Simulation summary

Within r²SCAN+rVV10, C7H14NNaO9P2 (P-1) is found to have a formation energy of -0.90 eV/atom.
Within r2SCAN, GdCu4In (F-43m) is found to have a formation energy of -0.28 eV/atom.
Ca1 Co1 N1 (P4/mmm) was studied in r2SCAN, where its formation energy equals -0.69 eV/atom.
C1 Dy1 N2 O2 Tb1 (P3m1) was studied in r2SCAN, where its formation energy equals -2.42 eV/atom.
Within r²SCAN+U, Mg14 Mn1 O16 V1 (Pmmm) is found to have a formation energy of -2.91 eV/atom.
At1 Ba2 H3 (P-3m1) was studied in r2SCAN, where its formation energy equals -0.98 eV/atom.
Co1 Ni1 Sn6 (C2/m) was studied in r2SCAN, where its formation energy equals 0.04 eV/atom.
Cu1 In1 Mg1 Pt1 (F-43m) was studied in r2SCAN, where its formation energy equals -0.46 eV/atom.
Within r²SCAN+rVV10, At1 H3 Li1 N1 (P21) is found to have a formation energy of -0.69 eV/atom.
Fe1 Ga1 Y2 (P4/mmm) was studied in r2SCAN, where its formation energy equals -0.22 eV/atom.
Cu1 Fe1 H6 Li3 (R-3m) was studied in r2SCAN, where its formation energy equals -0.25 eV/atom.
Within r2SCAN, Sc2ZrGa6 (P6/mmm) is found to have a formation energy of -0.59 eV/atom.
Within r²SCAN+U+rVV10, CsIn2TiI6 (Cm) is found to have a formation energy of -0.94 eV/atom.
Within r²SCAN+rVV10, Br2 F2 Pb1 Tl2 (I4/mmm) is found to have a formation energy of -1.58 eV/atom.
CaYb(CN2)Br2 (Cm) was studied in r2SCAN, where its formation energy equals -1.54 eV/atom.
Within r2SCAN, V2Ni4Pt3 (P-1) is found to have a formation energy of -0.31 eV/atom.
V3O4F2 (Pc) was studied in r²SCAN+U, where its formation energy equals -2.72 eV/atom.
Al1 B2 O6 Tl1 (R-3) was studied in r2SCAN, where its formation energy equals -2.35 eV/atom.
Within r2SCAN, As1 Hf2 Ni1 (P21/m) is found to have a formation energy of -0.86 eV/atom.
Al1 Mn2 Pt9 (P4/mmm) was studied in r2SCAN, where its formation energy equals -0.58 eV/atom.
Within r²SCAN+U, Ba3 Co1 O9 Sb2 (P-3m1) is found to have a formation energy of -2.36 eV/atom.
F6 Rb2 Tc1 (P-3m1) was studied in r2SCAN, where its formation energy equals -2.87 eV/atom.
Within r2SCAN, CsK4Pd3F12 (Im-3) is found to have a formation energy of -2.24 eV/atom.
Cr2FePd9 (P4/mmm) was studied in r2SCAN, where its formation energy equals -0.15 eV/atom.